Computed values

With r2SCAN, we obtain for hafnium tantalum carbide (HfTaC2) [R-3m] a r2SCAN square-wire resistivity ρ (w = 8 nm, T = 300 K) of 29.8 uOhm cm.
Calculations on intermetallic LaNi2Ir3 [P6/mmm] with r2SCAN yield a r2SCAN square-wire resistivity ρ (w = 8 nm, T = 300 K) of 33.1 uOhm cm.
With r2SCAN, we obtain for B2 RhAl [Pm-3m] a r2SCAN square-wire resistivity ρ (w = 8 nm, T = 300 K) of 35.8 uOhm cm.